First-principles data

* GeSi2N4 in Imma, -0.8% biaxial strain in the (001) plane: GFN1-xTB (tight binding) computed band gap 1.32 eV
* ordered W0.8Mo0.2N in P-6m2: SCAN density of states within about 0.2 eV of the Fermi level 0.515 states/eV per atom
* WGeSiS6 in P2: DFT (PBE) (remark: doubtful) volume 33.0 Å³/atom
* CdSn4S2Te3 in I4mm: rSCAN density of states within about 0.2 eV of the Fermi level 0.151 states/eV per atom